Calculated properties

[LAK on r2SCAN geometries] a-GaZnO (Ga:Zn = 2:1), O atom (bonded to 1 Ga and 2 Zn; to 2 Ga and 2 Zn without the defect; 2.16 Å from the defect) at interstitial H (charge +1; as a hydroxyl; nearest metals Ga at 2.5 Å, Zn at 2.6 Å, Ga at 3.2 Å, Zn at 3.3 Å and Ga at 3.3 Å) (remark: such values missed their lab check; a learned potential made the glass; includes a lasting rearrangement of the glass; the sign means little, as η is near 1): quadrupole coupling C_Q of ¹⁷O = -2.98 MHz
[DFT (r2SCAN)] a-GaZnO (Ga:Zn = 1:2), Zn atom (bonded to 4 O; 2.66 Å from the defect) at interstitial H (charge -1; as a hydroxyl; nearest metals Zn at 2.3 Å, Zn at 2.4 Å, Zn at 2.4 Å, Zn at 2.7 Å and Ga at 2.9 Å) (remark: such values missed their lab check; a learned potential made the glass; it may ionize in a larger cell; metals trap two of the electrons, and in HSE06 such forms are almost never as stable as charge +1; includes a lasting rearrangement of the glass): quadrupole coupling C_Q of ⁶⁷Zn = -7.0 MHz, field-gradient asymmetry η = 0.18
[r2SCAN on HSE06 geometries] wurtzite AlN [P63mc], Ge on Al's site next to Ge on Al's site, charge -1, spin 1/2, about Cs symmetry, nucleus: Al with 4 N at 1.82 to 1.90 Å, 4.42 Å from the atom with the most spin, mean of 2 alike (remark: this charge is never the stable one): quadrupole coupling eQVzz/h of ²⁷Al = -3.95 MHz, net spin on the atom (in its Voronoi cell) = 0.001 electrons
[ωB97X-D3(BJ)] gas-phase addition of SiH2Cl2 onto Ta((CH3)3CN)(N(CH3)2)3, yielding the adduct Ta(SiH2ClNC(CH3)3)(N(CH3)2)3Cl: Hirshfeld charge on the Ta in the first reactant = 0.67 e, Si-Cl distance (reacting bond in the second reactant) = 2.04 Å, Si-Cl Mayer bond order (reacting bond in the second reactant) = 1.18, Hirshfeld charge on the Si in the second reactant = 0.35 e
[DD-PBE0 on HSE06 geometries] hexagonal La2O3 [P-3m1], Hf on La's site next to a vacancy of La, charge -1, spin 1/2, about C1 symmetry, nucleus: La with 7 O at 2.32 to 2.89 Å, 2.65 Å from the atom with the most spin (remark: this charge is never the stable one; not fully relaxed; the isotropic part lacks core polarization): isotropic ¹³⁹La hyperfine coupling a = -10.0 MHz, axial ¹³⁹La hyperfine coupling b (A∥ = a + 2b) = 1.29 MHz
[r2SCAN+rVV10] α-cristobalite SiO2(101) with a single-silanol surface concentration of 4.9 × 10¹⁴ cm⁻², reaction O-AlCl2* + N2H4 → O-AlCl(NHNH2)* + HCl (co-reactant's ligand exchange; following O-H* + AlCl3 → O-AlCl2* + HCl; the grafted Al is bonded to one O and one OH of the surface), A_cell = 1.63 nm² (remark: the saddle covers only part of the step): change in the cell's outward dipole (at the transition state, from the surface before the step) = -0.15 e Å
[HSE06-D3(BJ)//r2SCAN+rVV10] otherwise H-covered Ge(110), reaction GeH3SiH3(g) → GeH3* + SiH3* (dissociative adsorption) at two bonded surface atoms (bare Ge and bare Ge), 1.36 nm² cell (remark: not checked against measurements): adsorption energy before reaction (negative if bound) = -0.61 eV, reaction energy (from the separated reactants to the product, at the best site found) = -2.23 eV
[r2SCAN+rVV10] fluorinated (010)-oriented beta-phase Ga2O3, fluorine areal density 11.6×10¹⁴ cm⁻², reaction Ga* + en(g) → Ga(en)* (en = ethylenediamine) at a top Ga atom (originally bonded to 3 F and 2 O), 1.37 nm² slab cell (remark: not checked against measurements; the surface is metastable, as it has a lower form): reaction energy of the ligand's uptake = -3.42 eV
[r2SCAN on HSE06 geometries] ordered Hf0.5Zr0.5O2 [Pc], point defect Ag_Hf, polar orthorhombic phase, Hf and Zr in alternate (001) planes, charge -2, spin 1/2, about C1 symmetry, nucleus: Hf with 7 O at 2.05 to 2.26 Å, 3.7 Å from the atom with the most spin: net spin on the atom (in its Voronoi cell) = 0.002 electrons
[LAK on r2SCAN geometries] a-InZnO (In:Zn = 2:1), Zn atom (bonded to 4 O; 3.85 Å from the defect) at interstitial H (charge -1; as H on metal; nearest metals Zn at 1.7 Å, In at 1.9 Å, Zn at 2.8 Å, Zn at 3.0 Å and Zn at 3.4 Å) (remark: such values missed their lab check; a learned potential made the glass; usually not the lowest form at this charge; includes a lasting rearrangement of the glass): quadrupole coupling C_Q of ⁶⁷Zn = 26.3 MHz
[HSE06 on r2SCAN geometries] amorphous 5:1:6 indium-gallium-zinc oxide, O atom (of a hydroxyl; neighbours In at 2.24 Å (which has 6 O), In at 2.28 Å (6 O), In at 2.34 Å (6 O); H at 0.996 Å; 1.0 Å from the defect) at interstitial H (charge +1; as a hydroxyl; nearest metals Zn at 2.4 Å, In at 2.5 Å, In at 2.6 Å, In at 2.7 Å and In at 3.0 Å) (remark: such values missed their lab check; a learned potential made the glass; the structure isn't a minimum in HSE06): quadrupole coupling C_Q of ¹⁷O = -4.76 MHz, field-gradient asymmetry η = 0.07
[r2SCAN+rVV10] SnS2 monolayer capped by ZrSSe (Se-Zr-S from the bottom), with the cap layer shifted 5/12 of the long in-plane cell diagonal from AbC CbA stacking, strain-matched to a common lattice, stacking letters run upward with anion sites capitalized, AbC AcB falls at 1/3 (remark: not checked against measurements): energy relative to AbC AcB stacking = 6.37 meV per unit cell, interlayer spacing between the facing atomic planes = 3.192 Å, electrostatic potential step (vacuum above minus below) = 79.7 mV